Crystal	System	Functional	Remark	Free-surface segregation energy, ΔE$_{seg}$^FS, relative to substitutional solute in bulk Mo, with the solute where cleavage leaves it (negative = segregation favored) [eV]
Nb at the Σ17 (530)[001] symmetric tilt boundary in bcc Mo	one impurity atom per 0.87 nm²	r2SCAN meta-GGA	not checked against measurements	-0.14